Calculated properties

A substitutional Bi impurity at the Sn site in SnTe3 (space group P4/mmm) (1 of 8 replaced) was studied in r²SCAN, where its density of states within about 0.4 eV of the Fermi level equals 0.443 states/eV per atom. The (110) surface plane of Pt3Pd2 (space group I4/mmm) (5.8 Å thick layer) was studied in r²SCAN, where its mean distance to the nearest neighbour equals 2.716 Å, its distance between the film's outermost nuclei equals 4.038 Å and its shortest distance between two atoms equals 2.689 Å. YRuAl11 (space group P-1) was studied in mBEEF, where its density of states within about 0.4 eV of the Fermi level equals 0.389 states/eV per atom. A substitutional Ge impurity at the In site in RbInAs (space group C2/m) (1 of 12 replaced) was studied in PBEsol (remark: doubtful), where its substitution energy equals 0.80 eV.